Simulation summary

We ran SCAN on a film with its surfaces parallel to the (11$\bar{2}$0) planes of Al$_2$CaSi$_2$ (approx. thickness 8 Å, Y instead of the outermost Ca) and found that its work function is 4.0 eV.

We ran PBE on a (0 1 0) slab of monoclinic PdSeTe (No. 12) (5.9 Å slab) (remark: doubtful) and found that its density of states within about 0.2 eV of the Fermi level is 0.354 states/eV per atom.

We ran optB88-vdW on tetragonal Br$_6$Cs$_2$PbSn (No. 123) (remark: doubtful: it includes the strain energy of another functional's geometry) and found that its energy of mixing from CsPbBr3 and CsSnBr3 in the Pm-3m structure is 1.002 meV/atom.

When a neutral Se vacancy (next to 2 Bi and 1 Sb) in BiSbSeTe2 (P1) (30-atom cell) is calculated with PBE+D3(BJ), the theoretical widest gap near the Fermi level is 0.328 eV and the theoretical gap between filled and empty levels is 0.328 eV.

We ran r²SCAN+D3(BJ) on a V$_{S}^{×}$ center (site 2 of 4) in trigonal Mo$_3$S$_4$Se$_4$W (No. 156) (36-atom cell, chemical potentials of the pure elements) and found that its formation energy is 3.5 eV.

We ran PBEsol+D3 on a (0001) slab of t-tellurium (11.9 Å slab) and found that its ionization potential is 5.2 eV. As measured, Te (P3121) has an ionisation energy of 4.9 eV (photoemission threshold).

When orthorhombic Ba$_3$BiSbSr (No. 44) is calculated with LAK, the theoretical band gap is 0.0 eV.

When the (11-20) surface of LaLuO3 (P3m1) (5.6 Å film) is calculated with PBEsol (remark: doubtful: it includes the strain energy of another functional's geometry), the surface energy is 1.3 J/m2.

We ran rev-vdW-DF2 on a 2D sheet of orthorhombic O$_2$PbSn (No. 74) (number of layers: 1) and found that its theoretical smallest direct gap is 2.552 eV.

When the (010) surface of ScAlGaN3 (C2/c) (9.3 Å film) is calculated with PET-OMAD-S (machine-learned potential), the surface energy is 1.9 J/m2.

We ran r²SCAN+D3(BJ)-ATM on a sheet of Hf2ZrSe6 (P-31m) (2 layers) and found that its electron affinity is 5.1 eV.

We ran LDA on a (11$\bar{2}$0) slab of δ1-molybdenum mononitride (10.0 Å slab) and found that its work function is 4.6 eV. When MoN (phase not stated) is measured, the work function is 5.33 eV (capacitor top electrode material).